{"compound": "Ti2Al", "space_group": "P-62m", "method": "SG4", "DOS within ~0.4 eV of E_F [states/eV per atom]": 0.866}
{"compound": "indium bismuthide (InBi)", "space_group": "P4/nmm", "method": "LDA", "DOS within ~0.4 eV of E_F [states/eV per atom]": 0.355}
{"compound": "Ta2WSe2Te4", "space_group": "P3m1", "system": "neutral tantalum-on-tellurium antisite defect (site 3 of 4), 36-atom supercell", "method": "r2SCAN", "remark": "doubtful: the cells may differ in a second way, such as a distortion that only some of them made, so their differences needn't come from the stated change", "DOS within ~0.4 eV of E_F [states/eV per atom]": 0.425}
{"compound": "Mg2Sc3Hf", "space_group": "P4/mmm", "system": "copper dopant on a magnesium site, 1-in-8 replacement", "method": "LDA", "DOS within ~0.4 eV of E_F [states/eV per atom]": 1.185}
{"compound": "FePt6Ni5", "space_group": "Cmmm", "method": "r²SCAN+rVV10", "DOS within ~0.4 eV of E_F [states/eV per atom]": 0.874, "spin polarization ratio near the Fermi energy [%]": -57.03, "largest on-site spin moment [μB]": 3.427}
{"compound": "TiNb2Sn", "space_group": "P42/mmc", "method": "OFR2", "DOS within ~0.4 eV of E_F [states/eV per atom]": 1.219}
{"compound": "BaAu4In6", "space_group": "P-6m2", "system": "lead dopant on an indium site (11-fold site), 1-in-18 replacement", "method": "r²SCAN+rVV10+SOC", "remark": "doubtful", "DOS within ~0.4 eV of E_F [states/eV per atom]": 0.366}
{"compound": "Ti2Pt2SSe7", "space_group": "P3m1", "system": "neutral sulfur-on-selenium antisite defect (site 4 of 7), 36-atom supercell", "method": "rVV10", "DOS within ~0.4 eV of E_F [states/eV per atom]": 0.401}
{"compound": "Nb3MnSe6", "space_group": "P6322", "system": "sulfur dopant on a selenium site, 1-in-24 replacement", "method": "HSE06", "DOS within ~0.4 eV of E_F [states/eV per atom]": 0.303, "spin polarization ratio near the Fermi energy [%]": 40.82, "net spin magnetisation per cell [μB]": 17.22, "largest on-site spin moment [μB]": 4.500}
{"compound": "PtNi2Cu5", "space_group": "Pbam", "system": "Ag substituting for Pt, 1 in 4", "method": "HSE06", "DOS within ~0.4 eV of E_F [states/eV per atom]": 0.355}
{"compound": "scandium monosulfide (ScS)", "space_group": "P63/mmc", "system": "indium dopant on a scandium site, 1-in-16 replacement", "method": "SOGGA", "DOS within ~0.4 eV of E_F [states/eV per atom]": 0.404}
{"compound": "Zr3TaSe8", "system": "phosphorus dopant on a selenium site (site 4 of 4) in a sheet, doped with 12.5% phosphorus", "method": "HSE06", "DOS within ~0.4 eV of E_F [states/eV per atom]": 0.073}
{"compound": "AlB2-type hafnium diboride", "system": "neutral boron self-interstitial, 24-atom supercell", "method": "SCAN", "DOS within ~0.4 eV of E_F [states/eV per atom]": 0.138}
{"compound": "TiPtSTe3", "space_group": "P3m1", "system": "neutral platinum-on-titanium antisite defect, 24-atom supercell", "method": "HSE06+D3(BJ)", "DOS within ~0.4 eV of E_F [states/eV per atom]": 0.258, "spin polarization ratio near the Fermi energy [%]": 18.04, "largest on-site spin moment [μB]": 0.102}
{"compound": "WZnAl2", "space_group": "I4/mmm", "method": "TPSS", "DOS within ~0.4 eV of E_F [states/eV per atom]": 0.099}
{"compound": "Ni3Si", "space_group": "P63/mmc", "method": "rev-vdW-DF2", "DOS within ~0.4 eV of E_F [states/eV per atom]": 0.770}
{"compound": "HfTiNiSi3", "space_group": "Pm", "method": "r2SCAN", "DOS within ~0.4 eV of E_F [states/eV per atom]": 0.632}
{"compound": "TaNb2C2", "space_group": "R-3m", "method": "HISS", "DOS within ~0.4 eV of E_F [states/eV per atom]": 0.285}
{"compound": "gold (Au)", "space_group": "Fm-3m", "system": "substitutional calcium impurity, doped with 6.25% calcium", "method": "MS0", "DOS within ~0.4 eV of E_F [states/eV per atom]": 0.293}
{"compound": "Pt7Ge", "space_group": "Fm-3m", "system": "neutral platinum monovacancy (next to 2 Ge and 10 Pt), 32-atom supercell", "method": "r²SCAN+SOC", "DOS within ~0.4 eV of E_F [states/eV per atom]": 0.866}
{"compound": "Sn3Te4", "space_group": "R-3m", "system": "neutral neon interstitial, 28-atom supercell", "method": "MS2", "remark": "doubtful", "DOS within ~0.4 eV of E_F [states/eV per atom]": 0.495}
{"compound": "LuY2Fe9", "space_group": "R-3m", "method": "r2SCAN", "DOS within ~0.4 eV of E_F [states/eV per atom]": 0.841, "spin polarization ratio near the Fermi energy [%]": -64.37, "largest on-site spin moment [μB]": 2.607}
{"compound": "A15 Mo3Si", "space_group": "Pm-3n", "method": "WC", "DOS within ~0.4 eV of E_F [states/eV per atom]": 0.487}
{"compound": "YbCo2Si2", "space_group": "Fmmm", "method": "HSE06", "DOS within ~0.4 eV of E_F [states/eV per atom]": 0.354}
{"compound": "W3B", "space_group": "Cmcm", "system": "neutral boron monovacancy, 24-atom supercell", "method": "PBEsol", "DOS within ~0.4 eV of E_F [states/eV per atom]": 0.584}
{"compound": "zircon-type LuCrO4", "system": "neutral lutetium monovacancy, 36-atom supercell", "method": "r2SCAN", "DOS within ~0.4 eV of E_F [states/eV per atom]": 0.320, "spin polarization ratio near the Fermi energy [%]": 64.37, "net spin magnetisation per cell [μB]": 3, "largest on-site spin moment [μB]": 1.134}
{"compound": "CaIn5O8", "space_group": "F-43m", "system": "neutral oxygen monovacancy (next to 1 Ca and 3 In), 56-atom supercell", "method": "r2SCAN", "DOS within ~0.4 eV of E_F [states/eV per atom]": 0.096}
{"compound": "MnNi3Zn2", "space_group": "P4/mmm", "system": "aluminum dopant on a zinc site, 1-in-8 replacement", "method": "r2SCAN", "DOS within ~0.4 eV of E_F [states/eV per atom]": 0.422, "spin polarization ratio near the Fermi energy [%]": -16.91, "net spin magnetisation per cell [μB]": 20.83, "largest on-site spin moment [μB]": 3.783}
{"compound": "Ti2W3N5", "space_group": "P-6m2", "method": "MS-PBEl", "DOS within ~0.4 eV of E_F [states/eV per atom]": 0.286}
{"compound": "Y2Ni4GeSb3", "space_group": "P-4m2", "method": "HSE06", "DOS within ~0.4 eV of E_F [states/eV per atom]": 0.355}
{"compound": "ordered Hf0.5Ti1.5Ga", "space_group": "Pmc21", "system": "neutral gallium monovacancy (next to 1 Hf and 8 Ti), 24-atom supercell", "method": "r2SCAN", "DOS within ~0.4 eV of E_F [states/eV per atom]": 1.104}
{"compound": "CaMg2Au2", "space_group": "P4/mmm", "system": "neutral magnesium monovacancy, 30-atom supercell", "method": "PBEsol", "DOS within ~0.4 eV of E_F [states/eV per atom]": 0.450}